Computed values

Formula; Space group; Case; Functional; Remark; Result
cubic Cs2HgF6; Fm-3m; -; DFT-PBEsol; -; density of electronic states g(E) within roughly 0.4 eV on either side of the Fermi level 0.608 states/eV per atom
trigonal TiPt4Se5Te5; P3m1; neutral Ti self-interstitial, 45-atom supercell, referenced to the pure elements; DFT (r2SCAN); doubtful: it includes the strain energy of another functional's geometry; defect formation enthalpy ΔH_f -1.58 eV
orthorhombic Ag2TeS; Cmc2_1; (1 1 0)-oriented surface, 12.2 Å thin film; hybrid DFT (HSE06); -; ionization energy 4.58 eV
orthorhombic Sr4TiCoO8; Cmmm; S-on-O substitution (next to 1 Co), 1/16 substitution; hybrid DFT (HSE06); -; "unit cell dimension a 5.420 Å; unit-cell parameter b 12.79 Å; unit-cell parameter c 5.433 Å; ⟨d_NN⟩ at the dopant site 2.238 Å; relative change in volume per atom 4.184 %"